At the r2SCAN+rVV10 level, C4H6N2O [#15] shows an electrons per atom (filled shells, C 2p) of 2.6, a band centre from the valence band top (filled shells, C 2p) of -5.00 eV, an electrons per atom (filled shells, H 1s) of 0.6, a band centre from the valence band top (filled shells, H 1s) of -6.24 eV, an electrons per atom (filled shells, O 2p) of 4.7 and a band centre from the valence band top (filled shells, O 2p) of -3.68 eV.